When a tin-for-silicon substitution next to a carbon-for-oxygen substitution in alpha-quartz silicon(IV) oxide (P3₂21) (charge -1, spin 1/2, about C1 symmetry, nucleus: O with 1 Si at 1.58 Å and 1 Sn at 1.96 Å, 3.31 Å from the atom with the most spin) is calculated with PBEsol on HSE06 geometries, the ¹⁷O Fermi contact term is -9.61 MHz, the A_dip(¹⁷O) (A∥ = A_iso + 2A_dip) is -2.40 MHz, the ¹⁷O CQ is -4.66 MHz and the Voronoi spin population of the atom is 0.015 electrons. When a hydrogen interstitial next to a magnesium-for-aluminum substitution in alpha-aluminum(III) oxide (charge +2, spin 1, about C1 symmetry, nucleus: O with 4 Al at 1.88 to 2.03 Å, 4.47 Å from the atom with the most spin) is calculated with r²SCAN on HSE06 geometries (remark: in a test radical the isotropic part was over 25% off the all-electron value), the ¹⁷O Fermi contact term is -15.1 MHz and the A_dip(¹⁷O) (A∥ = A_iso + 2A_dip) is -15.0 MHz. We ran HSE06 hybrid DFT on a sulfur-for-oxygen substitution in cubic diindium trioxide (charge +3, spin 1/2, about C1 symmetry, nucleus: O with 1 S at 1.59 Å and 2 In at 2.42 to 2.44 Å, 1.59 Å from the atom with the most spin) (remark: this charge is never the stable one) and found that its ¹⁷O Fermi contact term is -22.0 MHz, its A_dip(¹⁷O) (A∥ = A_iso + 2A_dip) is -41.8 MHz, its ¹⁷O CQ is -9.07 MHz, its EFG asymmetry parameter η is 0.79, its Voronoi spin population of the atom is 0.232 electrons and its PAW-sphere s spin population of the atom is 0.004 electrons. We ran DD-PBE0 on HSE06 geometries on Pt on Ga's site in InGaZnO4 (P2/m) (Ga and Zn ordered in rows, charge +2, spin 1/2, about C1 symmetry, nucleus: O with 1 Pt at 1.85 Å and 2 Zn at 2.10 to 2.13 Å, 1.85 Å from the atom with the most spin) and found that its ¹⁷O Fermi contact term is -16.2 MHz, its A_dip(¹⁷O) (A∥ = A_iso + 2A_dip) is -33.9 MHz, its ¹⁷O CQ is -12.5 MHz and its Voronoi spin population of the atom is 0.180 electrons.